Calculated properties

compound & case & method & remark & quadrupole coupling C_Q of ¹⁷O [MHz] \\
\hline
low-density a-InGaZnO4 (ρ = 5.24 g/cm³) & O atom (bonded to 3 In and 1 Zn; 3.86 Å from the defect) at an O vacancy holding one H (charge +1; as H on metal; the missing O was bonded to 2 In, 1 Ga and 1 Zn; nearest metals Ga at 1.8 Å, Zn at 2.0 Å, In at 2.5 Å, In at 3.1 Å and In at 3.7 Å) & LAK on r²SCAN geometries & such values missed their lab check; a learned potential made the glass & 2.22 \\